First-principles data

- β-Si$_3$N$_4$(0001) with NH$_2$ and NH coverages of 6.0 and 6.0 nm⁻², band of the antisymmetric Si-N stretch of NH2 bonded to two Si (one mode per cell) at the reacting site after the step N-H* + MoF6 → N-MoF5* + HF, A$_{cell}$ = 1.5 nm²: rev-vdW-DF2 (remark: such values missed their lab check in r2SCAN+rVV10; other bonds also changed, which the equation doesn't show; the product may have lower forms; less sure, as it couples to atoms that were held) ν̃_harm 715 cm^-1
- rutile TiO$_2$ codoped with 2 Mg_Ti and 4 Sb_Ti per 12 f.u., lowest arrangement found, stress-free, space group Pmmn, the ideal rutile cell's axes a ≤ b: LDA (remark: the same calculation in PBEsol on the r2SCAN+rVV10 structure missed its lab check) high-frequency dielectric constant along a 5.22, relative permittivity at optical frequencies for E ∥ b 5.22, optical permittivity ε$_∞$ along c 5.72
- polar orthorhombic hafnia in Pca2$_1$, Se$_{O}$, Wyckoff site 4a, neighbours Hf: 3, O: 1, mean distance 2.21 Å, each chemical potential equal to the energy per atom of the pure element: HSE06 (remark: not checked against measurements) formation energy at the VBM for charge state +4 -0.15 eV
- cubic boron arsenide in F-43m, Sc$_{B}$, net spin moment: 1 μB for charge +1, 0 μB for charge 0: DD-r2SCAN (remark: it has rearranged away from the named sites; such values missed their lab check) vertical optical emission energy, conduction band to defect, charge +1 before capture 1.32 eV, E$_{abs}$ for hole photoemission to the valence band from q = +1 (vertical) 0.56 eV
- surface decomposition of CH$_3$N(CH$_3$)CH$_2$CH* to CH$_3$N(CH$_3$)CHCH* + H* on the Al termination of NiAl(100): harmonic transition-state theory on rev-vdW-DF2 (remark: this method missed its lab check on barriers) log10 of the forward rate coefficient in s⁻¹ at 200 °C 5.4, log10 of the forward rate coefficient in s⁻¹ at 300 °C 6.8, log10 of the forward rate coefficient in s⁻¹ at 400 °C 7.8, log10 k$_b$ (s⁻¹ per site, unit coverages) at 300 °C 2.2
- TS for the homogeneous vapor-phase exchange of ligands that converts RhCl(CO)$_2$ and SiF$_4$ into RhF(CO)$_2$ and SiClF$_3$, singlet pathway, elementary step 1 of 2: ωB97X-D3(BJ) d(Si–Cl) for the bond formed by the reaction 2.30 Å, Mayer bond order of the new Si–Cl bond made by the reaction 0.69
- monoclinic ordered In$_{0.125}$Al$_{0.875}$N in Cm, Mn$_{In}$, ordered alloy: HSE06 (remark: this method missed its lab check on levels) PL FWHM (300 K, electron capture, initial charge 0) 0.64 eV
- antiferrodistortive STO, Zn$_{Ti}$, net spin moment: 1 μB for charge -1, 0 μB for charge -2: DD-r2SCAN (remark: one charge is never the lowest (negative U); depends on the cell's size; may include a distortion of the host itself; from an extrapolated curve; such barriers missed their lab check, and real ones can be far lower) Marcus barrier for electron capture in charge state -1 0.74 eV, classical barrier for hole capture at charge state -2 (configuration-coordinate diagram) 0.10 eV, nonradiative hole capture barrier in the Marcus approximation, charge state -2 before capture 0.11 eV
- the reactant complex of the gas-phase protolysis IrCl(CO)3 + (CH3)2NNH2 → Ir(CH3N(CH3)NH)(CO)3 + HCl, singlet: ωB97X-D3(BJ) ΔS with respect to the free reactants at 298 K and 1 bar -180.4 J/(mol K), Hirshfeld fragment charge (first reactant) -0.13 e
- sublimation 1/2 V2(OiPr)8(s) → VC12H28O4(g), crystal of discrete molecules packed in P-1, 1 f.u. in the primitive cell: r2SCAN+rVV10//rev-vdW-DF2 (remark: the same calculation in rev-vdW-DF2 missed its lab check on differences between like compounds) E$_{sub}$ (no ZPE or thermal corrections) 133.6 kJ mol⁻¹, molar sublimation enthalpy Δ_subH_m(298 K) 129.2 kJ mol⁻¹
- bare Rh(111) surface, ordered monolayer of the carboxylic acid C13H10O2 (R-COOH → RCOO* + ½ H2, R = biphenyl-4-yl), grafting density 3.22 molecules/nm², 1 per simulation cell: r2SCAN+rVV10 on rev-vdW-DF2 geometries (remark: this kind of calculation missed its lab check; such changes were mostly too negative) work function shift relative to the uncoated surface -1.37 eV
- monoclinic zirconium dioxide, (La$_{Zr}$ + F$_{O}$) complex, charge +1, spin 1/2, on the O site with 3 Zr at a mean 2.09 Å, about C1 symmetry, nucleus: Zr with 7 O at 2.03 to 2.32 Å, 3.95 Å from the atom with the most spin: r2SCAN on HSE06 geometries (remark: a lower, rearranged state exists) ⁹¹Zr nuclear quadrupole coupling constant (NQCC) 24.4 MHz, local spin population from Voronoi analysis 0.004 electrons
- cubic PtAl in P2$_1$3, freestanding [100]-oriented nanowire, 2.1 nm in diameter,, 116 atoms/cell, cell formula Al$_{58}$Pt$_{58}$: r2SCAN (remark: not checked against measurements) energy per atom relative to the bulk crystal at 0 K 0.312 eV/atom, effective surface energy γ$_{eff}$ at 0 K (excess energy per nominal area) 1.81 J m⁻²
- bare Pt(111) surface, ordered monolayer of the phosphonic acid C6H2F5O3P (R-PO(OH)2 → RPO3H* + ½ H2, R = pentafluorophenyl), grafting density 4.28 molecules/nm², 2 per simulation cell: BEEF-vdW on rev-vdW-DF2 geometries (remark: this kind of calculation missed its lab check; such changes were mostly too negative) work function shift relative to the uncoated surface -0.20 eV
- In-Ga-O in the amorphous phase (In:Ga at. ratio 1:2), Ga atom (bonded to 6 O at 1.91 to 2.29 Å), defect-free quenched configuration #3: LAK on r2SCAN geometries (remark: such values missed their lab check; a learned potential made the glass) C_Q(⁷¹Ga) -7.9 MHz
- Al_Zn-doped cubic ZnS (F-43m) at 6.25% Zn-site occupancy (1.6×10^21 cm^-3), periodic neutral impurities, r2SCAN lattice of the undoped host, spin-orbit coupling neglected: r2SCAN (remark: the same calculation in HSE06 missed its lab check; the sampled k-points may miss some valleys) optical m* for n-type carriers 0.515 m0, Drude plasma frequency 2.07 eV